KTl5O3 [P31m] by HSE06 with spin-orbit coupling → theoretical band gap 1.6 eV
LiCoO2 [Pnma], (201) surface, no spin by DFT (r2SCAN) → specific surface energy 1.9 J/m^2